Formula & Space group & Theory & Result & experimental value \\
\hline
AgInTeSe & I2$_1$2$_1$2$_1$ & Boltzmann equation in r2SCAN+rVV10 & coherence fraction κ$_C$/(κ$_P$ + κ$_C$) at 300 K from r2SCAN BTE calculations 15.25 %; r2SCAN Boltzmann-transport lattice thermal conductivity anisotropy (highest/lowest direction) at 300 K 1.21; lattice thermal conductivity along the least conductive direction at 300 K (BTE, r2SCAN) 0.63 W/(m·K); mean relative phonon linewidth at 300 K (BTE, r2SCAN) 6.56 %; orientation-averaged phonon thermal conductivity at 300 K from r²SCAN Boltzmann transport calculations 0.69 W/(m·K) & - \\
C & Immm & Boltzmann equation in r2SCAN+rVV10 & coherence fraction κ$_C$/(κ$_P$ + κ$_C$) at 300 K from r2SCAN BTE calculations 0.21 %; mean relative phonon linewidth at 300 K (BTE, r2SCAN) 0.13 %; orientation-averaged phonon thermal conductivity at 300 K from r²SCAN Boltzmann transport calculations 82.71 W/(m·K); direction-averaged lattice thermal conductivity κ$_L$ for 20 nm grains at 300 K from dispersion-corrected r2SCAN 6.37 W/(m·K) & C (diamond, Fd-3m): thermal conductivity 2000 W/(m K) \\
BaMg$_5$Bi$_4$ intermetallic & P$\bar{3}$m1 & Boltzmann equation in r2SCAN+rVV10 & coherence fraction κ$_C$/(κ$_P$ + κ$_C$) at 300 K from r2SCAN BTE calculations 11.50 %; ratio of the largest to the smallest principal lattice thermal conductivity at 300 K in r2SCAN with van der Waals interactions 1.07; minimum over directions of the lattice thermal conductivity (LTC) at 300 K using r²SCAN with a dispersion correction 1.15 W/(m·K); mean phonon Γ/ω (r2SCAN+vdW, 300 K) 5.4 %; orientation-averaged phonon thermal conductivity at 300 K from r²SCAN Boltzmann transport calculations 1.17 W/(m·K) & - \\
bismuth tin telluride (Bi$_2$Sn$_2$Te$_5$) & P$\bar{3}$m1 & Boltzmann equation in r2SCAN+rVV10 & coherence fraction κ$_C$/(κ$_P$ + κ$_C$) at 300 K from r2SCAN BTE calculations 19.61 %; mean relative phonon linewidth at 300 K (BTE, r2SCAN) 3.24 % & - \\
Ga$_4$GeSb$_2$Te & I$\bar{4}$2m & Boltzmann equation in r2SCAN & coherence fraction κ$_C$/(κ$_P$ + κ$_C$) at 300 K from r2SCAN BTE calculations 0.77 %; r2SCAN Boltzmann-transport lattice thermal conductivity anisotropy (highest/lowest direction) at 300 K 1.08; minimum over directions of the r2SCAN lattice thermal conductivity (LTC) at 300 K 12.4 W/(m·K); mean relative phonon linewidth at 300 K (BTE, r2SCAN) 0.72 %; orientation-averaged phonon thermal conductivity at 300 K from r²SCAN Boltzmann transport calculations 13.07 W/(m·K) & - \\
sodalite-type Sr$_4$Al$_6$O$_{12}$S & - & Boltzmann equation in r2SCAN & coherence fraction κ$_C$/(κ$_P$ + κ$_C$) at 300 K from r2SCAN BTE calculations 29.86 %; r2SCAN Boltzmann-transport lattice thermal conductivity anisotropy (highest/lowest direction) at 300 K 1.00; minimum over directions of the r2SCAN lattice thermal conductivity (LTC) at 300 K 1.79 W/(m·K); mean relative phonon linewidth at 300 K (BTE, r2SCAN) 4.00 %; orientation-averaged phonon thermal conductivity at 300 K from r²SCAN Boltzmann transport calculations 1.79 W/(m·K) & - \\
praseodymium samarium telluride (PrSmTe$_3$) & Pnma & Boltzmann equation in r2SCAN & coherence fraction κ$_C$/(κ$_P$ + κ$_C$) at 300 K from r2SCAN BTE calculations 10.27 %; r2SCAN Boltzmann-transport lattice thermal conductivity anisotropy (highest/lowest direction) at 300 K 1.66; lattice thermal conductivity along the least conductive direction at 300 K (BTE, r2SCAN) 1.37 W/(m·K); mean fractional phonon linewidth ⟨Γ/ω⟩ at T = 300 K from r²SCAN 1.2 %; orientation-averaged phonon thermal conductivity at 300 K from r²SCAN Boltzmann transport calculations 1.76 W/(m·K) & - \\
magnesium gallium telluride (Mg$_2$Ga$_2$Te$_5$) & P$\bar{3}$m1 & Boltzmann equation in r2SCAN+rVV10 & coherence fraction κ$_C$/(κ$_P$ + κ$_C$) at 300 K from r2SCAN BTE calculations 3.49 %; r2SCAN Boltzmann-transport lattice thermal conductivity anisotropy (highest/lowest direction) at 300 K 4.82; lattice thermal conductivity along the least conductive direction at 300 K (BTE, r2SCAN) 0.80 W/(m·K); mean relative phonon linewidth at 300 K (BTE, r2SCAN) 2.76 %; r2SCAN orientation-averaged lattice thermal conductivity κ$_{lat}$ at T = 300 K (dispersion included for layered and chain crystals) 2.83 W/(m·K) & - \\
monoclinic wolframite ScNbO$_4$ & - & Boltzmann equation in r2SCAN & coherence fraction κ$_C$/(κ$_P$ + κ$_C$) at 300 K from r2SCAN BTE calculations 6.06 %; r2SCAN Boltzmann-transport lattice thermal conductivity anisotropy (highest/lowest direction) at 300 K 1.83; minimum over directions of the r2SCAN lattice thermal conductivity (LTC) at 300 K 5.69 W/(m·K); mean relative phonon linewidth at 300 K (BTE, r2SCAN) 1.87 %; orientation-averaged phonon thermal conductivity at 300 K from r²SCAN Boltzmann transport calculations 8.31 W/(m·K) & - \\
BaAl$_2$O(BO$_3$)$_2$ & R32 & Boltzmann equation in r2SCAN & coherence fraction κ$_C$/(κ$_P$ + κ$_C$) at 300 K from r2SCAN BTE calculations 35.57 %; r2SCAN Boltzmann-transport lattice thermal conductivity anisotropy (highest/lowest direction) at 300 K 1.83; lattice thermal conductivity along the least conductive direction at 300 K (BTE, r2SCAN) 0.92 W/(m·K); mean fractional phonon linewidth ⟨Γ/ω⟩ at T = 300 K from r²SCAN 8.0 %; orientation-averaged phonon thermal conductivity at 300 K from r²SCAN Boltzmann transport calculations 1.43 W/(m·K) & - \\
barium strontium uranium oxide (Ba$_2$SrUO$_6$) & P2$_1$/c & Boltzmann equation in r2SCAN & coherence fraction κ$_C$/(κ$_P$ + κ$_C$) at 300 K from r2SCAN BTE calculations 19.18 %; r2SCAN Boltzmann-transport lattice thermal conductivity anisotropy (highest/lowest direction) at 300 K 1.14; lattice thermal conductivity along the least conductive direction at 300 K (BTE, r2SCAN) 1.63 W/(m·K); mean relative phonon linewidth at 300 K (BTE, r2SCAN) 4.26 %; r²SCAN-calculated mean κ$_{ph}$ at 300 K 1.73 W/(m·K) & - \\
GaSiO$_3$ & P$\bar{3}$1m & Boltzmann equation in r2SCAN & coherence fraction κ$_C$/(κ$_P$ + κ$_C$) at 300 K from r2SCAN BTE calculations 1.00 %; r2SCAN Boltzmann-transport lattice thermal conductivity anisotropy (highest/lowest direction) at 300 K 1.01; lattice thermal conductivity along the least conductive direction at 300 K (BTE, r2SCAN) 28.87 W/(m·K); mean relative phonon linewidth at 300 K (BTE, r2SCAN) 1.10 %; orientation-averaged phonon thermal conductivity at 300 K from r²SCAN Boltzmann transport calculations 29.11 W/(m·K); r2SCAN orientationally averaged lattice thermal conductivity κ$_{lat}$ for 20 nm grains at 300 K 5.6 W/(m·K) & - \\